First-principles data

soda niter (sodium nitrate), neutral N self-interstitial, 30-atom cell | RPBE | net spin moment of the cell 1 μB | largest spin moment on one atom 0.331 μB
RhSn [P213], (001) surface, 10.3 Å film | r2SCAN | mean distance to the nearest neighbour 2.655 Å | distance between the film's outermost nuclei 8.688 Å | shortest distance between two atoms 2.619 Å
Bi$_2$Te$_2$Se [R-3m, no. 166], free-standing 2D crystal, 2 layers | HSE06@PBE | ionization potential 5.2 eV
hafnium trialuminide [C2/m, no. 12], Si-for-Al substitution (site 1 of 3), 1 in 24 | LDA | density of states within about 0.4 eV of the Fermi level 0.281 states/eV per atom